Simulation summary

| formula | symmetry | case | functional | remark | result | measured |
|---|---|---|---|---|---|---|
| ordered In0.75Ga0.25Te0.25Se0.75 | #156 | antimony-for-selenium substitution (site 1 of 3), on 1 of 12 sublattice sites | PBE+D3(BJ) | doubtful: the moment doesn't fit the electron count, so bands are partly filled on this k-mesh | cell spin magnetic moment 0.557 μ_B; largest on-site spin moment 0.061 μ_B | - |
| TiSnO4 | #119 | (100) surface plane, film 5.8 angstroms in thickness | MACE-MPA-0 (machine-learned potential) | - | surface energy 0.70 J m-2 | - |
| CSi2 | #12 | arsenic-for-silicon substitution (next to 1 C), doped with 12.5% arsenic | PBE | - | a-axis lattice constant 11.41 angstrom; lattice constant b 3.308 angstrom; c lattice constant 4.877 angstrom; mean dopant–nearest-neighbour distance 2.154 angstrom; per-atom volume change ΔV/V0 2.518 % | - |
| hexagonal Fe2P | - | - | revPBE | doubtful: it includes the strain energy of another functional's geometry | E_form -0.40 eV atom⁻¹ | formation enthalpy -160.3 kJ/mol (298 K, relative to white phosphorus) |
| Hf3ZrNb4N8 | P-6m2 | O substituting for N (next to 3 Hf and 3 Nb), 1 in 16 | PBEsol | - | DOS within ~0.4 eV of EF 0.351 states/eV per atom | - |
| beta-Ga2O3 | - | (001) surface plane, film 5.6 angstroms in thickness | rev-vdW-DF2 | - | ionization potential 7.02 eV | - |
| Nb2GeS | #44 | - | PBEsol | - | calculated band-gap energy 0.00 eV | - |
| Hf8BN3O4 | R-3m | - | MACE-MPA-0 (machine-learned potential) | doubtful: the cell and its end members may not have kept one structure | Hf2BO–Hf2NO mixing energy (R-3m endmembers as reference) -31.99 meV atom⁻¹ | - |